According to r2SCAN, CaCu$_{2}$Zn$_{10}$ (Fmmm, orthorhombic) has a formation energy of -0.16 eV/atom. According to r2SCAN, Ca$_{2}$NiCu$_{4}$Ga$_{3}$ (P$\bar{4}$m2, tetragonal) has a formation energy of -0.24 eV/atom. According to r2SCAN, LaNiSi (P2$_{1}$3, cubic) has a formation energy of -0.76 eV/atom. At the r2SCAN level, RuRh3 (Pm-3m) shows a formation energy of 0.04 eV/atom. According to r2SCAN, LaIrGe$_{2}$ (Immm, orthorhombic) has a formation energy of -0.87 eV/atom. According to r2SCAN, Y3Zr3Rh9Si2 (P-62m) has a formation energy of -1.00 eV/atom. At the r2SCAN level, Hf$_{3}$TiSb$_{2}$P$_{2}$ (P3m1, trigonal) shows a formation energy of -1.08 eV/atom. At the r2SCAN level, Ta$_{4}$RhSi (P4/mcc, tetragonal) shows a formation energy of -0.42 eV/atom. According to r2SCAN, Li7OsO6 (P1) has a formation energy of -1.88 eV/atom. According to r2SCAN+rVV10, C$_{26}$H$_{22}$Br$_{2}$N$_{2}$O$_{2}$ (P$\bar{1}$, triclinic) has a formation energy of -0.11 eV/atom. According to r2SCAN, Sc$_{5}$Re$_{24}$ (I$\bar{4}$3m, cubic) has a formation energy of -0.26 eV/atom. At the r2SCAN level, V$_{12}$RuSi$_{3}$ (Pmmm, orthorhombic) shows a formation energy of -0.46 eV/atom.